First-principles data

r2SCAN + a Boltzmann size-effect model gives SrNi2Ge (P63/mmc) (averaged over orientations, single crystal with fully diffuse surfaces) (remark: not checked against measurements; its bulk resistivity comes from a calculation that missed its lab check) a resistivity at 295 K for a film thickness of 5 nm of 83.9 μΩ-cm, a resistivity at 295 K for a film thickness of 10 nm of 60.2 μΩ-cm, a resistivity at 295 K for a film thickness of 20 nm of 47.7 μΩ-cm and a resistivity at 295 K for a film thickness of 50 nm of 40.4 μΩ-cm.
r2SCAN + a Boltzmann size-effect model gives LiPd2Sn (Fm-3m) (J ∥ [110] on (001), single crystal, Fuchs-Sondheimer-type diffuse surfaces with p = 0) (remark: not checked against measurements; its bulk resistivity comes from a calculation that missed its lab check; the phonons aren't converged; the lattice has imaginary phonons at 295 K in one or more functionals) a resistivity at 295 K for a film thickness of 5 nm of 20.0 μΩ-cm, a resistivity at 295 K for a film thickness of 10 nm of 14.9 μΩ-cm and a resistivity at 295 K for a film thickness of 20 nm of 12.0 μΩ-cm.
PBEsol + a Boltzmann size-effect model predicts that NbAu2 (P6/mmm) ((11-20) single crystal, in-plane transport perpendicular to [0001], fully diffuse surface scattering (p = 0)) (remark: not checked against measurements; its bulk resistivity comes from a calculation that missed its lab check; the phonons aren't converged; the lattice has imaginary phonons at 295 K in one or more functionals) has a resistivity at 295 K for a film thickness of 5 nm of 53.4 μΩ-cm, a resistivity at 295 K for a film thickness of 10 nm of 39.0 μΩ-cm and a resistivity at 295 K for a film thickness of 20 nm of 31.3 μΩ-cm.
r2SCAN + a Boltzmann size-effect model gives YNi2Ge2 (I4/mmm) ((110) top surface, current in that plane and perpendicular to [1-11], single crystal with fully diffuse surfaces) (remark: not checked against measurements; its bulk resistivity comes from a calculation that missed its lab check) a resistivity at 295 K for a film thickness of 5 nm of 36.0 μΩ-cm, a resistivity at 295 K for a film thickness of 10 nm of 30.7 μΩ-cm and a resistivity at 295 K for a film thickness of 20 nm of 28.0 μΩ-cm.
r2SCAN + a Boltzmann size-effect model gives YCo2B2 (I4/mmm) ((111) single crystal, in-plane transport perpendicular to [1-10], fully diffuse surface scattering (p = 0)) (remark: not checked against measurements; its bulk resistivity comes from a calculation that missed its lab check) a resistivity at 295 K for a film thickness of 5 nm of 20.3 μΩ-cm, a resistivity at 295 K for a film thickness of 10 nm of 15.0 μΩ-cm and a resistivity at 295 K for a film thickness of 20 nm of 12.2 μΩ-cm.
r2SCAN + a Boltzmann size-effect model predicts that Ni2ZnGe (Fm-3m) (J ∥ [1-10] on (110), single crystal, Fuchs-Sondheimer-type diffuse surfaces with p = 0) (remark: not checked against measurements; its bulk resistivity comes from a calculation that missed its lab check) has a resistivity at 295 K for a film thickness of 5 nm of 19.4 μΩ-cm, a resistivity at 295 K for a film thickness of 10 nm of 16.7 μΩ-cm and a resistivity at 295 K for a film thickness of 20 nm of 15.4 μΩ-cm.
r2SCAN + a Boltzmann size-effect model predicts that LiBi (P4/mmm) (J ∥ [1-10] on (111), single crystal, Fuchs-Sondheimer-type diffuse surfaces with p = 0) (remark: not checked against measurements; its bulk resistivity comes from a calculation that missed its lab check) has a resistivity at 295 K for a film thickness of 5 nm of 24.5 μΩ-cm, a resistivity at 295 K for a film thickness of 10 nm of 16.6 μΩ-cm and a resistivity at 295 K for a film thickness of 20 nm of 12.8 μΩ-cm.
r2SCAN + a Boltzmann size-effect model predicts that Pd2Si (P-62m) ((10-11) top surface, current in that plane and perpendicular to [-12-10], single crystal with fully diffuse surfaces) (remark: not checked against measurements; its bulk resistivity comes from a calculation that missed its lab check; the phonons aren't converged) has a resistivity at 295 K for a film thickness of 5 nm of 40.3 μΩ-cm, a resistivity at 295 K for a film thickness of 10 nm of 31.7 μΩ-cm and a resistivity at 295 K for a film thickness of 20 nm of 27.1 μΩ-cm.
r2SCAN + a Boltzmann size-effect model gives D023 zirconium trialuminide (I4/mmm) (top-surface normal (111), J in the surface plane, J ⊥ [1-10], single crystal, specularity parameter 0, D0_23 type) (remark: not checked against measurements; its bulk resistivity comes from a calculation that missed its lab check) a resistivity at 295 K for a film thickness of 5 nm of 53.6 μΩ-cm, a resistivity at 295 K for a film thickness of 10 nm of 35.6 μΩ-cm and a resistivity at 295 K for a film thickness of 20 nm of 25.7 μΩ-cm.
r2SCAN + a Boltzmann size-effect model gives dinickel silicide (Ni2Si) (Pnma) (J ∥ [100] on (011), single crystal, Fuchs-Sondheimer-type diffuse surfaces with p = 0) (remark: not checked against measurements; its bulk resistivity comes from a calculation that missed its lab check) a resistivity at 295 K for a film thickness of 5 nm of 26.8 μΩ-cm, a resistivity at 295 K for a film thickness of 10 nm of 22.3 μΩ-cm and a resistivity at 295 K for a film thickness of 20 nm of 19.8 μΩ-cm.
r2SCAN with spin–orbit coupling + a Boltzmann size-effect model predicts that AuCd-type MoPt (Fuchs–Sondheimer p = 0, no grain-boundary scattering, averaged over orientations) (remark: not checked against measurements; its bulk resistivity comes from a calculation that missed its lab check) has a resistivity at 295 K for a film thickness of 5 nm of 38.7 μΩ-cm, a resistivity at 295 K for a film thickness of 10 nm of 31.5 μΩ-cm, a resistivity at 295 K for a film thickness of 20 nm of 27.9 μΩ-cm and a resistivity at 295 K for a film thickness of 50 nm of 25.8 μΩ-cm.
PBEsol + a Boltzmann size-effect model gives Mo3B2 (P4/mbm) (Fuchs–Sondheimer p = 0, no grain-boundary scattering, averaged over orientations) (remark: not checked against measurements; its bulk resistivity comes from a calculation that missed its lab check) a resistivity at 295 K for a film thickness of 5 nm of 30.1 μΩ-cm, a resistivity at 295 K for a film thickness of 10 nm of 25.4 μΩ-cm, a resistivity at 295 K for a film thickness of 20 nm of 23.1 μΩ-cm and a resistivity at 295 K for a film thickness of 50 nm of 21.8 μΩ-cm.
RPBE + a Boltzmann size-effect model predicts that Nb3Be2 (P4/mbm) (Fuchs–Sondheimer p = 0, no grain-boundary scattering, averaged over orientations) (remark: not checked against measurements; its bulk resistivity comes from a calculation that missed its lab check) has a resistivity at 295 K for a film thickness of 5 nm of 52.3 μΩ-cm, a resistivity at 295 K for a film thickness of 10 nm of 47.2 μΩ-cm, a resistivity at 295 K for a film thickness of 20 nm of 44.8 μΩ-cm and a resistivity at 295 K for a film thickness of 50 nm of 43.5 μΩ-cm.
r2SCAN + a Boltzmann size-effect model gives D011 Al3Ni ((001) single crystal, in-plane transport perpendicular to [100], fully diffuse surface scattering (p = 0)) (remark: not checked against measurements; its bulk resistivity comes from a calculation that missed its lab check) a resistivity at 295 K for a film thickness of 5 nm of 25.7 μΩ-cm, a resistivity at 295 K for a film thickness of 10 nm of 18.8 μΩ-cm and a resistivity at 295 K for a film thickness of 20 nm of 15.2 μΩ-cm.
r2SCAN + a Boltzmann size-effect model predicts that Ni2Ga3 (P-3m1) ((10-11) single crystal, in-plane transport perpendicular to [-12-10], fully diffuse surface scattering (p = 0)) (remark: not checked against measurements; its bulk resistivity comes from a calculation that missed its lab check) has a resistivity at 295 K for a film thickness of 5 nm of 28.2 μΩ-cm, a resistivity at 295 K for a film thickness of 10 nm of 18.7 μΩ-cm and a resistivity at 295 K for a film thickness of 20 nm of 13.4 μΩ-cm.
r2SCAN + a Boltzmann size-effect model predicts that ditantalum silicide (Ta2Si) (I4/mcm) (J ∥ [11-1] on (101), single crystal, Fuchs-Sondheimer-type diffuse surfaces with p = 0) (remark: not checked against measurements; its bulk resistivity comes from a calculation that missed its lab check) has a resistivity at 295 K for a film thickness of 5 nm of 56.4 μΩ-cm, a resistivity at 295 K for a film thickness of 10 nm of 47.8 μΩ-cm and a resistivity at 295 K for a film thickness of 20 nm of 43.2 μΩ-cm.